Calculated properties

r2SCAN+rVV10 run on amorphous HfO₂ slab bearing 6.7 OH per square nanometer of surface, band of the symmetric Hf-O stretch of OH bonded to two Hf (mixed with the Hf-O stretch of OH bonded to Hf; one mode per cell) at the reacting site before the step O-H* + HfCl4 → O-HfCl3* + HCl, A_cell = 1.2 nm² (remark: such values missed their lab check in r2SCAN+rVV10; one small patch, and a learned potential made the glass; less sure, as it couples to atoms that were held) finished: harmonic wavenumber = 521 cm-1, harmonic wavenumber with D in place of H = 478 cm-1
r2SCAN+rVV10 run on pyridine adsorbed on Si(111), with one OH on each top Si atom, coverage 0.87 per nm², intact (remark: an idealized termination) finished: deformation energy of the surface = 0.20 eV, deformation energy of the adsorbate = 0.01 eV, interaction energy of the deformed adsorbate and surface = -0.89 eV, nonlocal dispersion term of the adsorption energy = -0.25 eV